## hafnium zirconium titanium sulfide (HfZrTi$_{2}$S$_{8}$) (space group P2, monoclinic)
GFN1-xTB (tight binding) results
volume: 19.8 Å³/atom

## vacancy-ordered double perovskite Rb$_{2}$TeCl$_{6}$ (111) surface (space group Fm$\bar{3}$m, cubic), 12.2 Å film
HSE06@PBE results
calculated smallest direct gap: 3.634 eV